compound	space group	method	result
Cs3Eu2Cl9	P-3m1	r2SCAN+rVV10	mean net atomic charge of Cs from Bader analysis 0.88 e; mean net atomic charge of Eu from Bader analysis 1.96 e; mean net atomic charge of Cl from Bader analysis -0.73 e
Sc2BiTe	Pbcm	r2SCAN+rVV10	mean net atomic charge of Sc from Bader analysis 1.50 e; mean net atomic charge of Bi from Bader analysis -1.59 e; mean net atomic charge of Te from Bader analysis -1.42 e